Calculated properties

formula  space group  system  method  cleavage energy Ecl [J/m^2]
HfSnSe2Te2  Pm  sheet, 1 layer  PBE+D3(BJ)  0.36
Sb2SeTe2  R3m  sheet, 1 layer  PET-OMat-S+D3(BJ) (machine-learned potential)  0.40
monoclinic hafnium tantalum selenide (HfTaSe4)  P2/m, #10  two-dimensional crystal, 1 layer thick  PBE+D3(BJ)  0.54
ε-GaTe  P-6m2  sheet, 3 layers  PBE+D3(BJ)  0.32